Computed values

| formula | case | method | remark | midgap formation energy [eV] | stable charge state q at midgap EF [e] |
|---|---|---|---|---|---|
| 2H-WS2 | B_W center, using elemental reference phases for the atomic chemical potentials | r2SCAN+rVV10 with HSE06 band edges | not checked against measurements | 5.06 | -1 |